crystal	symmetry	system	method	remark	result
Cd<sub>2</sub>Zn<sub>3</sub>Ga<sub>3</sub>	R32, rhombohedral	+3% equibiaxial strain in (0001), other strain components zero	DFT (r2SCAN)	doubtful	density of states within about 0.2 eV of the Fermi level 0.337 states/eV per atom
Nb<sub>5</sub>Cu<sub>3</sub>	P4/mmm, tetragonal	-	PET-OMAD-S (machine-learned potential)	-	energy of formation 0.07 eV/atom
InNi4Ga3	R-3m	-	DFT (r2SCAN)	-	volume 12.9 Å³/atom
SrAg<sub>2</sub>BiF<sub>8</sub>	P-1, triclinic	-	SevenNet-l3i5 (machine-learned potential)	without LO-TO splitting	top optical phonon 352 cm-1
Ti4InP3	P63/mmc	-	MACE-MPA-0 (machine-learned potential)	-	lowest optical phonon at the zone centre (negative if imaginary) 52.60 cm⁻¹
C<sub>6</sub>H<sub>4</sub>BBrO<sub>2</sub>	C2/c, monoclinic	-	rVV10	doubtful	hole mass (harmonic mean over directions) 2.734 m_e
MgPd<sub>4</sub>O<sub>8</sub>	R-3m, rhombohedral	-	MACE-MPA-0 (machine-learned potential)	without LO-TO splitting	top optical phonon 514 cm-1
Li<sub>2</sub>HgSiS<sub>3</sub>Se	Cm, monoclinic	-	BEEF-vdW	-	hole mass (harmonic mean over directions) 1.536 m_e
Nb<sub>2</sub>CoTa<sub>5</sub>	Imm2, orthorhombic	-	MACE-MPA-0 (machine-learned potential)	-	lowest optical phonon at the zone centre (negative if imaginary) 69.40 cm⁻¹
LaHg<sub>2</sub>Tl	Fm-3m, cubic	-	DFT-LDA	-	bulk modulus 67 GPa
Ge<sub>5</sub>Se<sub>4</sub>Te	I4/mmm, tetragonal	-	DFT (PBEsol)	-	volume 22.4 Å³/atom
KH<sub>2</sub>PO<sub>3</sub>Se	Cm, monoclinic	[100], [010] shear strain component = +3.6%	DFT (r2SCAN)	-	energy relative to the unstrained cell 1.397 meV/atom; shear stress 0.826 GPa